First-principles data

Formula & Symmetry & Method & Bulk modulus [GPa] \\
\hline
BaSr3S4 & P4/mmm, No. 123 & PET-MAD-S 1.6+D3(BJ) (machine-learned potential) & 52 \\
Sr2TiSnO6 & Fm-3m & HSE06 & 179 \\